First-principles data

Nb4InC2Te (space group P-6m2); DFT-r2SCAN; theoretical density 8.260 g/cm³; average distance from each atom to its closest neighbor 2.401 Å; a-axis length 3.300 Å; lattice parameter c 13.60 Å; Te-site bond length averaged over the 6 nearest neighbours 2.890 Å